Calculated properties

Calculations on MgTe (space group Cmcm, orthorhombic) with r2SCAN+rVV10 shifted to the HSE06 gap yield a real part of the refractive index for E ∥ a at 589 nm of 2.33, a refractive index n along [010] at λ = 589 nm of 2.29 and a refractive index at 589 nm for light polarized along c of 2.37. With r2SCAN+rVV10, we obtain for Rb₆Au₂BrCl₃ (space group C2/m, monoclinic) an average volume per atom of 37.5 A^3/atom. Calculations on WNi4Pt5 (space group P4/mmm) with r²SCAN yield an electronic density of states at the Fermi level N(EF) of 0.94 per eV per atom. Calculations on FrAgCu2Se2 (space group C2/m) with r2SCAN+rVV10 shifted to the HSE06 gap yield a refractive index at 589 nm for light polarized along c of 2.25, a real part of the refractive index for E ∥ a at 589 nm of 2.48 and a refractive index n along [010] at λ = 589 nm of 2.58. With r2SCAN+U, we obtain for NiPtSbO₆ (space group P4₂nm, tetragonal) a bulk elastic modulus of 211 GPa. Calculations on Ca3Ag2In4 (space group C2/m) with r²SCAN yield a ρλ along the worst axis of 37.6 ×10⁻¹⁶ Ω m². Calculations on MoPt₃Zn₂ (space group P4/mmm, tetragonal) with r²SCAN yield an average volume per atom of 14.5 A^3/atom. With r²SCAN, we obtain for IrCuZn (space group P3m1, trigonal) an average volume per atom of 13.2 A^3/atom.